First-principles data

We ran r2SCAN+rVV10 on I-42m Cu2CdGeTe4(001) on Fm-3m NiO(100) and found that its work of separation is 0.799 J/m², its shortest distance across is 2.03 Å and its interface dipole is 0.410 eV.
We ran r2SCAN+rVV10 with HSE06 band edges on cubic Mg2Ge(111) contacted by cubic TiN(100) (remark: this method failed a lab check: a barrier's change between two metals on one substrate) and found that its electron barrier is 0.142 eV and its hole barrier is 0.280 eV.